Br1 I1 N2 Sr4 [R-3m], neutral vacancy on the Sr sublattice (site 1 of 2), 32-atom cell; r²SCAN; total spin magnetic moment of the cell 2 μB; max. atomic spin moment m_s 0.614 μB
(010)-oriented Ga5 Ni1 Pd1 Sr1 surface [Imm2], 17.8 Å film; HSE12s; electronic DOS in a window of about ±0.2 eV centered on the Fermi energy 0.334 states/eV per atom
Ir5 Sc4 Ti1 [P4/mmm]; GGA-PBEsol; electronic DOS in a window of about ±0.4 eV centered on the Fermi energy 0.459 states/eV per atom
(111)-oriented Al2 B1 Ir6 surface [Fm-3m], 13.6 Å film; r2SCAN+rVV10; calculated bandgap 0.00 eV
epsilon-tantalum nitride [P-62m]; r²SCAN; lattice constant a 5.210 angstrom; lattice constant c 2.913 angstrom [experiment: a = 5.191, c = 2.906 Å (ε, hexagonal)]
V2W5 [C2/m], (001) surface, 13.7 Å film; HSE06 (remark: doubtful: it includes the strain energy of another functional's geometry); surface energy γ 4.13 J/m²
(010)-oriented C1 Ge6 Si1 surface [Cm], 3.8 Å film; optB88-vdW; ionization potential 4.70 eV
Cs1 Li1 Mg1 S2 [I-4m2]; GGA-PBEsol; calculated bandgap 3.21 eV
(110)-oriented Pd1 Zn8 surface [I4/mmm], 11.5 Å film; LDA (remark: doubtful: it includes the strain energy of another functional's geometry); surface energy γ 1.84 J/m²
Cu4 Pd1 Yb1 [F-43m]; GGA-PBEsol; electronic DOS in a window of about ±0.4 eV centered on the Fermi energy 2.285 states/eV per atom
(100)-oriented Ge1 Hf1 Mo1 surface [Pnma], 10.4 Å film; rev-vdW-DF2; calculated bandgap 0.00 eV
Mg5Pt6In [Immm], (001) surface, 6.3 Å film; optPBE-vdW; electron work function 4.46 eV